First-principles data

Task: estimate the r²SCAN+rVV10 result for the ligand transfer F* + TiCl4 → Cl* + TiFCl3, which hands Cl to a top In atom (originally bonded to 3 O and 3 F) on F-terminated bixbyite In₂O₃(111) (3.4 F nm⁻²) (1.78 nm^2 surface supercell) (remark: the saddle may be that of another motion).
Answer: Cl-In distance at the transition state (a bond that the reaction forms) 3.80 Å, Ti-F distance at the transition state (a bond that the reaction forms) 1.97 Å, Ti-Cl distance at the transition state (a bond that the reaction breaks) 2.36 Å, F-In distance at the transition state (a bond that the reaction breaks) 3.31 Å and lower bound on the transition state's imaginary frequency 24 cm-1